First-principles data

Compound; Space group; Method; Remark; Mixing energy relative to ZrS and ZrSe in the P4/nmm structure [meV per atom]
Zr4SeS3; I4mm; r²SCAN; doubtful; 16.62
Zr4Se3S; I4mm; RPA@r²SCAN; -; 22.28